DFT results

hexagonal W5N6 (P6_3/mcm), spin polarization neglected by r2SCAN meta-GGA => average volume per atom 10.5 Å^3/atom
CaPt3O6 (Cmmm) by r2SCAN meta-GGA => ΔHf -1.24 eV atom⁻¹
monoclinic Hf2Ta4VW6 (Cm) by r2SCAN meta-GGA => compression modulus 232 GPa
cubic Cu2BeO4 (Fd-3m) by r2SCAN meta-GGA => modulus of elasticity in shear 113 GPa, Young's modulus of elasticity 286 GPa
cubic Cs6WAs4 (P-43m) by r2SCAN meta-GGA => ρ_calc 3.66 g/cc, formation energy with respect to competing phases 217 meV per atom, cohesive energy 2.49 eV atom⁻¹
Mo2O3 (Fddd) by r2SCAN+U => modulus of elasticity in shear 47 GPa, Young's modulus of elasticity 125 GPa
orthorhombic K2CdSn (Cmcm) by r2SCAN meta-GGA => net magnetic moment μ 0.00 μB per atom
tetragonal Hf2TaWTc3Zn (P4mm) by a learned potential, on a structure that the potential relaxed and DFT didn't => equilibrium volume V0 from ML force field relaxation only (no DFT relaxation) 16.43 Å^3/atom, formation energy from a machine-learning potential on its own relaxed structure without DFT relaxation -0.326 eV atom⁻¹, MLIP energy above competing phases (MLIP-relaxed structure, no DFT relaxation) 67 meV per atom
rhombohedral barium zirconium borate (R-3c) by r2SCAN+rVV10 => ΔHf -3.22 eV atom⁻¹
Ni2NbO5 (P-1) by r2SCAN+U => ρ_calc 5.70 g/cc
Li14MgF16 (I4/mmm) by r2SCAN meta-GGA => compression modulus 72 GPa
triclinic MgZrAs2Se6 (P1) by r2SCAN+rVV10 => net magnetic moment μ 0.00 μB per atom
(100) monoclinic Ag2BiIO6 surface (C2/m) by r2SCAN+rVV10 => E_surf 0.86 J m⁻²
monoclinic Ti3Mn5Al (C2/m) by r2SCAN meta-GGA (remark: the magnetic order is undecided) => net magnetic moment μ 0.32 μB per atom
monoclinic Cs5KAsI3 (P2_1/c) by r2SCAN+rVV10 => calculated Eg (direct) 0.38 eV
GeS3 (I212121) by r2SCAN+rVV10 => ΔHf -0.23 eV atom⁻¹
tetragonal magnesium carbodiimide (I-42d) by r2SCAN meta-GGA => ρ_calc 3.51 g/cc, formation energy with respect to competing phases 570 meV per atom, cohesive energy 4.91 eV atom⁻¹
orthorhombic Ni3InP5 (Pmn2_1) by r2SCAN+rVV10 => ΔHf -0.37 eV atom⁻¹
Si2Se3 (Cm) by r2SCAN+rVV10 => ΔHf -0.42 eV atom⁻¹
tetragonal TcMn2B (I-4) by r2SCAN meta-GGA => ΔHf -0.21 eV atom⁻¹
(102) tetragonal YCoC surface (P4_2/mmc) by DFT (PBEsol) => E_vac − EF 3.47 eV
orthorhombic Cs2AgBi (Cmcm) by r2SCAN+rVV10 => compression modulus 15 GPa
InVF6 (R-3), (11-23) surface by r2SCAN meta-GGA => E_surf 0.65 J m⁻²
tetragonal Ta8Fe16Zn3Ge5 (P4/mmm), double counting: fixed, bands: pbesol, kelvin: 600 by PBEsol+DMFT at 600 K with a fixed double counting, paramagnetic => paramagnetic DMFT band gap 0.0 eV, DMFT quasiparticle mass enhancement m*/mb 1.64, DMFT Sommerfeld coefficient Cel/T per formula unit 82.8 mJ/(mol K²), largest dynamically screened local magnetic moment along a single axis in the paramagnetic phase (DMFT) 0.34 μ_B, highest DMFT-calculated instantaneous local moment along the quantization axis 1.71 μ_B
hexagonal Mn2SeS (P-6m2) by HSE06 hybrid DFT => calculated Eg (direct) 2.77 eV
tetragonal rhodium orthovanadate (P4_3) by HSE06 hybrid DFT => calculated E_gap 1.61 eV
orthorhombic lithium iron(III) diphosphate (Aem2) by r2SCAN+U => ΔHf -2.26 eV atom⁻¹
InGaV2O6 (C2/m) by r2SCAN+U => site magnetic moment (max.) 1.56 μ_B, saturation magnetization 0.00 T, energy advantage of parallel spin alignment over the best alternative arrangement -27 meV per magnetic atom
hexagonal NbVS3 (P6_322) by r2SCAN+rVV10 => average volume per atom 17.0 Å^3/atom
orthorhombic MgTi2Au (Pmmm) by r2SCAN meta-GGA => ΔHf -0.33 eV atom⁻¹
monoclinic NbV2O6 (Pc) by r2SCAN+U => net magnetic moment μ 0.33 μB per atom
AuSbTe3 (C2/m), no spin by r2SCAN+rVV10 => ΔHf -0.05 eV atom⁻¹